DFT results

Task: estimate the DFT (PBEsol) result for the band of the antisymmetric deformation of CH3 bonded to N (3 modes per cell) at the reacting site before the step O-H* + (O)2Hf(C5H5)(NMe2)* → (O)3Hf(C5H5)* + HNMe2 (earlier: HfCp(NMe2)3 binds at O-H and loses NMe2 as HNMe2, then the grafted group loses NMe2 as HNMe2 to another O-H) on a-SiO$_{2}$ terminated by OH at an areal density of 4.1 nm⁻² (1.5 nm² cell) (remark: such values missed their lab check in r2SCAN+rVV10; one small patch, and a learned potential made the glass).
Answer: intensity-weighted mean harmonic frequency 1423 1/cm